Simulation summary

Crystal & Space group & Case & Method & Remark & Result & measured \\
\hline
orthorhombic IrRu$_{5}$Ti$_{6}$ & Immm & - & MS-PBEl & - & near-Fermi-level density of states (DOS, window half-width ≈ 0.4 eV) 0.442 states/eV per atom & - \\
CsK2OsO4 & I-4m2 & (100) surface, 12.8 Å film & DFT-HSE06 & - & ionization energy 3.9 eV & - \\
Ga4N3As & Cm & Mg substituting for Ga (next to 3 N), 1 in 16 & DFT-HSE06 & - & near-Fermi-level density of states (DOS, window half-width ≈ 0.4 eV) 0.047 states/eV per atom & - \\
tetragonal Ag$_{8}$Ti & I4/mmm & - & DFT-r2SCAN & - & formation enthalpy 0.1 eV/atom & - \\
monoclinic La$_{4}$O$_{4}$Sb$_{3}$ & C2 & neutral vacancy on the La sublattice (site 3 of 3), 33-atom cell, from the pure elements & DFT-r2SCAN & doubtful: it includes the strain energy of another functional's geometry & energy of formation 7.0 eV & - \\
monoclinic As$_{2}$Ba$_{2}$Ge & P2$_{1}$/c & Sb substitutional on Ge, 1 in 8 & DFT-r2SCAN & - & substitution energy 0.5 eV & - \\
monoclinic Br$_{6}$Hg$_{3}$Se$_{2}$Zr & P2$_{1}$/c & (001) facet, 20.3 Å film & DFT-HSE06 & - & E$_{vac}$ − E$_{CBM}$ 4.3 eV & - \\
hexagonal In$_{2}$IrZn & P6$_{3}$/mmc & (0001) facet, 8.6 Å film & DFT-HSE06 & - & theoretical energy gap 0.0 eV & - \\
palladium(IV) fluoride (PdF$_{4}$) & - & Pt substitutional on Pd in a sheet, 1 in 4 & DFT-HSE06 & - & theoretical energy separation between the highest filled and lowest empty states 0.843 eV & - \\
Ag6SnSb & P4/mmm & neutral Sb vacancy, 32-atom cell & DFT-r2SCAN & - & mean outward relaxation of the nearest neighbours around the defect -0.068 Å; largest host-atom relaxation distance 0.099 Å & - \\
In4PAs3 & R-3m & (10-10) surface, 5.7 Å film & DFT-r2SCAN & doubtful: it includes the strain energy of another functional's geometry & surface energy 0.5 J m-2 & - \\
triclinic AgF$_{12}$Ta$_{2}$ & P$\bar{1}$ & free-standing 2D crystal, 2 layers & SOGGA & - & near-Fermi-level density of states (DOS, window half-width ≈ 0.2 eV) 0.375 states/eV per atom & - \\
lithium tetrahydroborate phase III & - & Ge substitutional on B, 1 in 8 & DFT-HSE06 & - & theoretical largest eigenvalue gap in the neighborhood of the Fermi level 3.114 eV; theoretical energy separation between the highest filled and lowest empty states 1.462 eV; total spin moment m$_{s}$ of the cell 1 μ_B; largest local spin magnetic moment μ$_{spin}$ 0.174 μ_B & - \\
tetragonal Ta$_{4}$Zr & I4/m & - & DFT-HSE06 & - & near-Fermi-level density of states (DOS, window half-width ≈ 0.4 eV) 1.067 states/eV per atom & - \\
La2Se3 & R-3c & - & TM & - & theoretical largest eigenvalue gap in the neighborhood of the Fermi level 2.386 eV; theoretical energy separation between the highest filled and lowest empty states 2.386 eV & La2Se3 (I-43d): band gap 2.3 eV \\
tetragonal Hf$_{3}$Mn$_{2}$Pd & P4/mmm & - & SevenNet-l3i5 (machine-learned potential) & without LO-TO splitting & maximum zone-center phonon frequency (no LO-TO splitting) 252 cm⁻¹ & - \\
CoCu4Al5 & C2/m & (010) surface, 8.0 Å film & DFT-PBEsol & - & vacuum work function 4.7 eV & - \\
monoclinic Al$_{2}$O$_{5}$SSi$_{2}$ & Cm & - & SevenNet-l3i5 (machine-learned potential) & - & arithmetic mean of the Voigt and Reuss shear moduli 62.08 GPa; VRH Young's modulus 154.8 GPa; max. Γ phonon freq. (computed cell) 760.3 cm⁻¹; mixing energy relative to AlSiO$_{3}$ and AlSiS$_{3}$ in the P$\bar{3}$1m structure 61.35 meV atom⁻¹; polycrystalline Poisson's ratio ν (Hill average) 0.247; longitudinal acoustic velocity (polycrystalline average) 7.808 km s⁻¹ & - \\
hexagonal MgPbSSe & P$\bar{6}$m2 & - & DFT-PBEsol & - & mean atomic volume 23 Å^3/atom & - \\
Ni2CuAl4 & Amm2 & (010) surface, 4.1 Å film & DFT-r2SCAN & - & vacuum work function 4.3 eV & - \\
tetragonal CoMnSn$_{4}$ & I422 & (100) facet, 9.6 Å film & DFT-PBEsol & - & net magnetic moment μ 0.5 μ_B/atom & - \\
tetragonal In$_{7}$Pd$_{2}$Sc & I4/mmm & (100) facet, 6.8 Å film & BEEF-vdW & - & vacuum work function 4.4 eV & - \\
trigonal RbSTl & P3m1 & (11$\bar{2}$0) facet, 10.7 Å film & BLYP+D3 & - & theoretical direct band gap 1.642 eV & - \\
tetragonal IrO$_{4}$Ti & I4$_{1}$md & (110) facet, 4.6 Å film & DFT-HSE06 & - & vacuum work function 6.9 eV & - \\